Calculated properties

With r2SCAN+rVV10, we obtain for the reaction Si-O + NH3 → Si-NH2 + H-O of one molecule with one Si-O bond in non-crystalline Y2Si2O7 (at one 1.61 Å bond picked for a low transition state, with the attacked Si bonded to 4 O, and the leaving O to 1 Si and 2 Y at angles of 88° and 141° to the bond, with the molecule beside it, before it reacts) (remark: a learned potential made the glass; other bonds change too) a Bader charge of the attacked Si of 3.22 e, a Bader charge of the leaving O of -1.56 e, a Bader charge of the molecule's N of -1.34 e and a Bader charge of the transferred H of 0.45 e.
With r2SCAN with semicore states, we obtain for an O atom (bonded to 2 Ga and 1 Zn at 1.80 to 2.14 Å) in amorphous In-Ga-Zn oxide (In:Ga:Zn = 2:3:1) (defect-free, quenched sample 7) (remark: such values missed their lab check; a learned potential made the glass) a quadrupole coupling C_Q of ¹⁷O of -3.65 MHz.
Calculations on the etch step (*O)Si(OH)3 + H2O(g) → *OH + Si(OH)4(g) (H2O breaking the last Si-O back bond; once the site has reacted with 2 H2O) on (101) α-cristobalite SiO2 bearing 4.9 NH2 groups per nm² (simulation cell of 1.63 nm²) with HSE06-D3(BJ)//r2SCAN+rVV10 with a ωB97M-V cluster correction (remark: not checked against measurements; the surface is metastable, as it has a lower form) yield an adsorption energy before reaction (negative if bound) of -0.64 eV, a reaction energy (from the separated reactants to the separated products) of 0.69 eV, a reaction energy (from the separated reactants to the adsorbed products, before desorption) of -0.61 eV and a desorption energy of the gaseous product of 1.31 eV.
With harmonic transition-state theory on rev-vdW-DF2, we obtain for HCOOH* dissociation to COOH* + H* on CO/Ru(10-15) with 8.9 CO species/nm² (in-plane cell area 1.35 nm²) (remark: this method missed its lab check on clean surfaces' barriers; the layer rearranges into a higher form than its reference, and a lower one may exist; the barrier may be too high, as the path starts above the reactants' lowest state; the search may have missed a lower arrangement of the layer) a log10 of the forward rate constant in s⁻¹ (200 °C) of 8.1, a log10 of the forward rate constant in s⁻¹ (300 °C) of 8.9, a log10 of the forward rate constant in s⁻¹ (400 °C) of 9.5 and a log10 of the backward rate constant in s⁻¹ (300 °C, per site at unit coverages) of 7.6.
With r2SCAN+rVV10, we obtain for a free-standing (0001) film of 6 cation layers cut from wurtzite (P63mc) GaN (2×2 cell, with 4 × (F⁻ added on the positive face and H⁺ added on the negative face) per 35 Å² cell) (remark: not checked against measurements; the relaxation didn't fully converge) a mean cation Bader charge in cation layer 1 (counted from the polarization's positive face) of 1.84 e, a mean cation Bader charge in cation layer 2 (counted from the polarization's positive face) of 1.62 e, a mean cation Bader charge in cation layer 3 (counted from the polarization's positive face) of 1.62 e, a mean cation Bader charge in cation layer 4 (counted from the polarization's positive face) of 1.62 e, a mean cation Bader charge in cation layer 5 (counted from the polarization's positive face) of 1.61 e and a mean cation Bader charge in cation layer 6 (counted from the polarization's positive face) of 1.62 e.
With PBEsol, we obtain for Ge-substituted perovskite SrZrO3 (1 Ge on Zr sites per 8 formula units) (fully relaxed, P-1, pseudocubic setting, a ≤ b ≤ c) (remark: the same calculation in PBEsol on the r2SCAN+rVV10 structure missed its lab check) an optical permittivity along a of 4.64, an optical permittivity along b of 4.65 and an optical permittivity along c of 4.66.
Calculations on a SnSSe (Se-Sn-S from the bottom) on PtSe2 bilayer sliding from AbC AcB to AbC BaC stacking (atomic planes listed from the bottom, A/B/C for anions, layers strained to share one in-plane unit cell) with r2SCAN+rVV10 (remark: not checked against measurements) yield an interlayer binding energy (in AbC BaC stacking) of 17.54 meV/Å², a sliding barrier (out of AbC BaC stacking) of 18.77 meV per unit cell, a sliding barrier per area (out of AbC BaC stacking) of 1.574 meV/Å², a sliding barrier (out of AbC AcB stacking) of 12.30 meV per unit cell and a peak interlayer shear stress (out of AbC BaC stacking) of 330 MPa.
With PBE0-D3(BJ) on a saddle from the learned potential OrbMol-v2, we obtain for the gas-phase silylation NbH3Cp2 + SiH4 → NbH3(SiH3)Cp + CpH (remark: not checked against measurements; DFT didn't confirm this saddle) a transition-state electronic energy relative to the separated reactants (singlet path) of 216.4 kJ/mol.
With rev-vdW-DF2, we obtain for the band of the C-H stretch of CH2 bonded to C and two Rh (mixed with the C-H stretch of CH3 bonded to C; the higher in wavenumber of 2 such; one mode per cell) at the reacting site before the step Et* + H* → C2H6 (earlier: C2H6 dissociates at a bond to H) on clean Rh(111) (in-plane cell area of 1.0 nm²) a mean length of the stretching bonds of 1.106 Å.
Calculations on an O atom (bonded to 1 Ga and 2 Zn; 3.01 Å from the defect) at an O vacancy (charge 0; the missing O was bonded to 1 Ga and 2 Zn; nearest metals Zn at 1.6 Å, Zn at 1.6 Å, Ga at 1.6 Å, Zn at 3.2 Å and Zn at 3.4 Å) in a-GaZnO (Ga:Zn = 1:5) with LAK on r2SCAN geometries (remark: such values missed their lab check; a learned potential made the glass; the sign means little, as η is near 1) yield a quadrupole coupling C_Q of ¹⁷O of 4.26 MHz.
With r2SCAN, we obtain for Al_{Si}–P_{Si} in zircon-type ZrSiO4 (charge 0, Cs symmetry, local vibrational mode: the only one) (remark: may lie within the host's longitudinal optical band) a share of the mode's kinetic energy (on the defect's P) of 0.30, a share of the mode's kinetic energy (on an O 1.54 Å from the defect's P, the highest in share of 4 such) of 0.12, a share of the mode's kinetic energy (on an O 1.54 Å from the defect's P, the 2nd highest in share of 4 such) of 0.12, a share of the mode's kinetic energy (on an O 1.54 Å from the defect's P, the 3rd highest in share of 4 such) of 0.11, a share of the mode's kinetic energy (on an O 1.54 Å from the defect's P, the 4th highest in share of 4 such) of 0.09 and an angle of the motion from the c axis (for the defect's P) of 1 degrees.
Calculations on an O atom (neighbours Ga at 1.87 Å (which has 3 O), Zn at 1.92 Å (4 O), Zn at 2.02 Å (4 O), Zn at 2.17 Å (5 O); 3.15 Å from the defect) at an O vacancy holding one H (charge 0; as H on metal; the missing O was bonded to 2 Ga and 1 Zn; nearest metals Ga at 1.7 Å, Ga at 2.0 Å, Zn at 2.1 Å, Zn at 2.5 Å and Zn at 3.4 Å) in amorphous Ga-Zn oxide (Ga:Zn = 1:2) with LAK on r2SCAN geometries (remark: not checked against measurements; a learned potential made the glass; this form is never the stable one in HSE06) yield an isotropic ¹⁷O hyperfine coupling of -45.8 MHz, a principal ¹⁷O hyperfine value (smallest in size) of -37.1 MHz, a principal ¹⁷O hyperfine value (middle in size) of -37.2 MHz and a principal ¹⁷O hyperfine value (largest in size) of -63.1 MHz.
With HSE06, we obtain for the S_{Si} defect in zinc-blende Si0.5Ge0.5 (No. 216) (chemically ordered alloy, defect charge +1, total spin 1/2, approximate point group T_d) a net spin on all the Ge atoms of 0.69 electrons, a net spin on all the S atoms of 0.04 electrons and a net spin on all the Si atoms of 0.26 electrons.
With LAK on r2SCAN geometries, we obtain for a Zn atom (bonded to 4 O; 3.83 Å from the defect) at interstitial H (charge +1; as a hydroxyl; nearest metals In at 2.6 Å, In at 2.7 Å, In at 2.8 Å, Zn at 3.0 Å and In at 3.1 Å) in a-InZnO (In:Zn = 1:1) (remark: such values missed their lab check; a learned potential made the glass) a quadrupole coupling C_Q of ⁶⁷Zn of -26.0 MHz.
Calculations on one C atom on free-standing pristine monolayer 1H-WSe2 (at its deepest site) with HSE06-D3(BJ) on r2SCAN+rVV10 geometries (remark: a lower state that displaces an atom of the sheet isn't counted) yield a theoretical gap between the filled and empty levels at Γ (in a periodic sheet of 81 atoms) of 2.10 eV.
With ωB97M-V/C-PCM//B3LYP-D4, we obtain for the aqueous cleavage of the Si-O bond of Si(OSiH3)2(OH)-OSiH3 (a cluster model of SiO2) by H3PO4 with H3O⁺ (3 further explicit waters, etchant at 1 mol/L, its parts already together, associative path) (remark: this method missed its lab check) a Gibbs energy of the reactant complex relative to the separated reactants (25 °C) of 40.8 kJ/mol, a Gibbs energy of the first transition state relative to the separated reactants (Si-O forms, 25 °C) of 72.5 kJ/mol, a Gibbs energy of the first intermediate relative to the separated reactants (adduct, 25 °C) of 69.3 kJ/mol, a Gibbs energy of the second transition state relative to the separated reactants (H transfer, 25 °C) of 88.7 kJ/mol, a Gibbs energy of the second intermediate relative to the separated reactants (adduct, 25 °C) of 76.1 kJ/mol and a Gibbs energy of the third intermediate relative to the separated reactants (adduct, 25 °C) of 72.7 kJ/mol.
With r2SCAN+rVV10, we obtain for the etch step (*Ge)3GeH + MeOH(g) → (*Ge)3Ge(OCH3) + H2(g) (MeOH replacing H) on Ge(111), with one H on each top Ge atom (1.25 nm² cell) a length of the new Ge-O bond in the product of 1.80 Å.
Calculations on the recoil ejection of H from the surface of bare buckled-dimer Si(100)-p(2×2) + H (8.5 nm⁻²) (outermost H atom with 1 H-Si bond to the surface, recoil along the outward surface normal, 1.18 nm² cell, 0 K) with r2SCAN (remark: this method missed its lab check on differences between elements' cohesive energies) yield a frozen-atom removal energy (to take neutral H far away with every atom frozen) of 3.50 eV.
With ωB97M-V//ωB97X-D3(BJ), we obtain for the gas-phase ligand exchange PtCl2(CO)2 + Al(C2H5)3 → Pt(C2H5)Cl(CO)2 + Al(C2H5)2Cl a Eckart tunneling factor at the highest transition state (100 °C) of 1, a Eckart tunneling factor at the highest transition state (200 °C) of 1, a Eckart tunneling factor at the highest transition state (300 °C) of 1 and a Eckart tunneling factor at the highest transition state (400 °C) of 1.
Calculations on a wurtzite Al0.67Sc0.33N(0001) film sandwiched between Ti-terminated TiN(111) electrodes under short-circuit conditions (8 cation planes thick, ordered alloy with zigzag chains of the rarer cation, rock-salt TiN strained to fit the film, single domain, with Y in place of all the outermost cations at its top interface) with TASK on r2SCAN+rVV10 geometries (remark: not checked against measurements; the electrode is strained by up to 5.6%; an interface reacted; carriers spilled into the film in r2SCAN+rVV10, so barriers and fields reflect a pinned band edge, not the interface; such voltages were far off in lab checks, mostly with the wrong sign) yield a built-in voltage (top electron barrier minus bottom, at zero displacement field) of -1.21 V.
With ωB97M-V/SMD//B3LYP-D4, we obtain for the aqueous cleavage of the Ge-O bond of Ge(GeH3)3-OH (a cluster model of germanium) by acid hydrolysis with H3O⁺ (3 further explicit waters, etchant at 1 mol/L, associative path) (remark: this method missed its lab check; the vibrations don't confirm a saddle) a Gibbs energy of the second transition state relative to the separated reactants (Ge-O breaks and H transfer, 25 °C) of 32.0 kJ/mol.
Calculations on Cl_{O}–Zn_{Ga} in beta-gallium sesquioxide (most stable geometry for each charge state) with HSEsol (remark: not checked against measurements) yield a transition level above valence band (+2/+1) of 0.40 eV, a pressure coefficient of the transition level's height above the valence band (+2/+1) of 7 meV/GPa and a pressure coefficient of the transition level's depth below the conduction band (+2/+1) of 37 meV/GPa.
Calculations on a Zn atom (bonded to 4 O; to 5 O without the defect; 3.70 Å from the defect) at an O vacancy (charge 0; the missing O was bonded to 4 In; nearest metals In at 1.4 Å, In at 2.0 Å, In at 2.4 Å, In at 2.8 Å and Zn at 3.7 Å) in a-InZnO (In:Zn = 2:1) with r2SCAN (remark: not checked against measurements; a learned potential made the glass; with the core hole its sign may differ) yield an initial-state Zn 1s binding-energy shift (relative to its element's mean in the defect-free film) of 0.17 eV and an initial-state Zn 1s binding-energy shift (relative to the same atom without the defect) of 0.17 eV.
With r2SCAN, we obtain for an In atom (bonded to 6 O; 3.72 Å from the defect) at an O vacancy holding one H (charge -1; as H on metal; the missing O was bonded to 1 In, 1 Ga and 1 Zn; nearest metals In at 1.7 Å, Ga at 1.8 Å, Ga at 2.7 Å, Ga at 3.1 Å and In at 3.7 Å) in amorphous In-Ga-Zn oxide (In:Ga:Zn = 3:2:1) (remark: such values missed their lab check, which had only other elements; a learned potential made the glass; metals trap two of the electrons, and in HSE06 such forms are almost never as stable as charge +1; includes a lasting rearrangement of the glass) a quadrupole coupling C_Q of ¹¹⁵In of 123 MHz and a field-gradient asymmetry η of 0.84.
Calculations on the He_{i} defect in trigonal Ni2Al3 (No. 164) (most stable position, He coordination: 8 Al + 6 Ni) with r2SCAN yield a shortest He-Al distance of 2.47 Å, a shortest He-Ni distance of 2.89 Å and a distance of He from the nearest ideal Al site of 2.42 Å.
Calculations on the CH3CHCH3* → CH3CCH3* + H* step on a η2-CuAl(001) slab with Al/Cu termination, Miller indices referred to axes b < c < a with rev-vdW-DF2 (remark: not checked against measurements) yield a reaction energy (each species adsorbed separately) of 0.67 eV.
Calculations on Si_{In}–Vac_{P} in indium monophosphide (InP) (charge +1, spin 1/2, about Cs symmetry, nucleus: Si with 3 P at 2.28 Å, part of the defect and with the most spin) with r2SCAN on HSE06 geometries (remark: the isotropic part lacks core polarization) yield an isotropic ²⁹Si hyperfine coupling a of -535 MHz and an axial ²⁹Si hyperfine coupling b (A∥ = a + 2b) of -52.1 MHz.
Calculations on the reaction Si-N + CH3OH → Si-OCH3 + H-N of one molecule with one Si-N bond in non-crystalline Si2N2O (for one typical Si–N bond of length 1.69 Å, Si bound to 1 O and 3 N, departing N bound to 3 Si, Si–N–Si angles of 90° and 156° to this bond) with r2SCAN+rVV10 (remark: a learned potential made the glass; other bonds change too; the attacked bond doesn't fully break) yield a zero-point correction to the reaction energy (from the free gas and the empty glass) of 0.17 eV.
Calculations on Be_{B}–Vac_{N} in h-boron nitride (at the measured lattice, charge +1, spin 1/2, about Cs symmetry, nucleus: B with 2 N at 1.38 Å, with the most spin, mean of 2 alike) with HSE06 (remark: this charge is never the stable one) yield a quadrupole coupling eQVzz/h of ¹¹B of -4.60 MHz, a field-gradient asymmetry η of 0.08, a net spin on the atom (in its Voronoi cell) of 0.364 electrons, a net s spin on the atom (in its PAW sphere) of 0.025 electrons and a net p spin on the atom (in its PAW sphere) of 0.134 electrons.
Calculations on (V_O + 2H) near the interface of 4H-SiC(11-20) with overlying SiO2 (at a depth of 0.6 Å in amorphous SiO2 from interface 1) with r2SCAN (remark: one site in one model; the passivant doesn't stay bonded at the defect; not checked against measurements) yield a passivation reaction energy (negative if exothermic) exchanging atoms with H2 molecules (Fermi level at mid-gap of 4H-SiC) of -1.33 eV.
With HSE06 on r2SCAN geometries, we obtain for Se-doped In2O3 (Ia-3, 6.25% of In sites substituted, 1.9×10²¹ cm⁻³) (periodic neutral impurity centers of point group 1, first coordination shell of 6 O, pristine r2SCAN lattice vectors, non-SOC calculation) (remark: not checked against measurements; another form is close in energy, and other methods may prefer it) a shift of the valence band edge on doping (aligned at the host's cores) of -0.057 eV, a spectral weight kept by the valence band edge of 72 %, a share of the valence band edge on Se of 0.4 %, a shift of the conduction band edge on doping (aligned at the host's cores) of 0.141 eV, a spectral weight kept by the conduction band edge of 74 % and a share of the conduction band edge on Se of 5.4 %.
With LDA, we obtain for the polar Pca2₁ phase of Hf0.5Zr0.5O2 doped with N on 3.12% of anion sites and compensated by vacancies on 1.56% of O sites (film orientation (111), biaxial strain +2%, alloy model: one Hf16Zr16O61N2 SQS, domain state: single, tensor axes: 1 = long axis, 3 = P direction from the fluorite reference) (remark: not checked against measurements) an elastic constant C44 of 80 GPa, an elastic constant C55 of 75 GPa and an elastic constant C66 of 111 GPa.